Calculated properties

PSe2 (C2/m) / r2SCAN+rVV10 / electron effective mass along the b axis: 0.20 m0 / electron effective mass along a direction 11° from [100]: 0.33 m0 / electron effective mass m_e* at 11° from the (001) normal: 1.2 m0
RuInZn2O6 (C2/c) / r²SCAN / electron effective mass along the b axis: 4.5 m0 / electron effective mass at 14° from [101]: 4.7 m0 / electron effective mass at 17° from [10−1]: 15 m0
MnBi4Se7 (Cm) / r2SCAN+rVV10 / electron effective mass along the b axis: 0.13 m0 / electron effective mass along a: 0.20 m0 / out-of-plane (⊥ ab) electron effective mass m*: 20 m0
Pa3LaN6 (P21/m) / r²SCAN / electron effective mass along the b axis: 0.68 m0 / electron effective mass along a direction 3° from [100]: 1.3 m0 / electron effective mass m_e* at 3° from the (001) normal: 5.9 m0
PrPoCl (P4/nmm) / r2SCAN+rVV10 / electron eff. mass (ab plane): 0.31 m0 / c-axis electron effective mass: 0.95 m0
VInMnF6 (C2) / r2SCAN+U / electron effective mass at 4° from [101]: 13 m0
TbKO2 (R-3m) / r²SCAN / electron eff. mass (ab plane): 0.68 m0 / c-axis electron effective mass: 0.67 m0
MnCoO3 (C2/m) / r2SCAN+U / electron effective mass along the b axis: 1.5 m0 / electron effective mass along a direction 3° from [100]: 1.9 m0 / electron effective mass m_e* at 3° from the (001) normal: 3.4 m0
PuHg2TlBr8 (P-1) / r2SCAN+rVV10 / electron effective mass m_e* at 12° from the (001) normal: 14 m0
SbAsTe3 (C2/m) / r2SCAN+rVV10 / electron effective mass along a direction 40° from [100]: 0.081 m0 / electron effective mass along the b axis: 0.75 m0 / electron effective mass m_e* at 40° from the (001) normal: 1.3 m0
Sr2Sb2S5 (P21/c) / r2SCAN+rVV10 / electron effective mass along the b axis: 0.19 m0 / electron effective mass along a direction 5° from [100]: 4.0 m0 / electron effective mass m_e* at 5° from the (001) normal: 15 m0
PuHgCsSe3 (Cmcm) / r2SCAN+rVV10 / c-axis electron effective mass: 2.1 m0 / electron effective mass along a: 7.0 m0
Ra2LaNbO6 (C2/m) / r²SCAN / electron effective mass along the b axis: 0.61 m0 / effective electron mass at 4° to the c direction: 0.63 m0 / electron effective mass at 4° from the normal to the bc plane: 1.6 m0
UMo2O8 (Pban) / r2SCAN+U / electron effective mass along a: 1.6 m0 / c-axis electron effective mass: 17 m0
GaS (R3m) / r2SCAN+rVV10 / electron eff. mass (ab plane): 0.43 m0 / c-axis electron effective mass: 0.60 m0
NbRbO3 (P4mm) / r²SCAN / electron eff. mass (ab plane): 0.36 m0
PbFCl-type NdSeF / r²SCAN / electron eff. mass (ab plane): 0.30 m0 / c-axis electron effective mass: 1.0 m0
Cd2CaRb2S4 (C2/m) / r2SCAN+rVV10 / electron effective mass along the b axis: 0.28 m0 / electron effective mass along a: 0.29 m0 / out-of-plane (⊥ ab) electron effective mass m*: 0.38 m0
Rb2PoBr2Cl4 (I4/m) / r2SCAN+rVV10 / electron eff. mass (ab plane): 0.93 m0 / c-axis electron effective mass: 0.51 m0
RbKH2Br4 (I422) / r2SCAN+rVV10 / electron eff. mass (ab plane): 0.34 m0 / c-axis electron effective mass: 0.40 m0
BiAg2LaS4 (P2/m) / r²SCAN / electron effective mass along the b axis: 0.18 m0 / effective electron mass at 4° to the c direction: 0.40 m0 / electron effective mass at 4° from the normal to the bc plane: 0.86 m0
tetrahedral FeLiO2 / r2SCAN+U / c-axis electron effective mass: 14 m0 / electron effective mass along the b axis: 19 m0
Bi2Se4Cl7 (P-1) / r2SCAN+rVV10 / electron effective mass along a direction 9° from [100]: 1.5 m0 / effective electron mass at 14° to the c direction: 6.1 m0
C3H7NO2 (P212121) / r2SCAN+rVV10 / electron effective mass along the b axis: 4.0 m0 / electron effective mass along a: 4.9 m0 / c-axis electron effective mass: 5.4 m0
FeLa2RaS5 (I4/mcm) / r²SCAN / electron eff. mass (ab plane): 7.8 m0 / c-axis electron effective mass: 3.7 m0
Cu2AgRbBr4 (I222) / r2SCAN+rVV10 / electron effective mass along a: 0.35 m0 / electron effective mass along the b axis: 0.54 m0 / c-axis electron effective mass: 0.59 m0
Na2Sb5O3(SCN)2F9 (P-1) / r2SCAN+rVV10 / effective mass of electrons at an angle of 12° to the crystallographic b axis: 2.2 m0 / electron effective mass at 16° from the normal to the bc plane: 5.7 m0 / effective electron mass at 16° to the c direction: 23 m0
La3CmO4Cl4 (Pmm2) / r²SCAN / electron effective mass along a: 0.79 m0 / electron effective mass along the b axis: 0.80 m0 / c-axis electron effective mass: 1.4 m0
Na2Mg(SO4)2·16H2O (P-1) / r2SCAN+rVV10 / electron effective mass m_e* at 3° from the (001) normal: 0.57 m0 / conduction-band effective mass normal to that direction: 0.54 m0
Ba2Ca2Bi2S (I4/mmm) / r2SCAN+rVV10 / electron eff. mass (ab plane): 0.18 m0 / c-axis electron effective mass: 1.3 m0
ZrO6S (Pnma) / r²SCAN / electron effective mass along the b axis: 0.61 m0 / c-axis electron effective mass: 5.9 m0
C10H24Br3HgN (P-1) / r2SCAN+rVV10 / electron effective mass at 6° from [101]: 0.66 m0 / electron effective mass at 20° from [10−1]: 1.9 m0 / m_e* at 9° from the (010) plane normal: 5.0 m0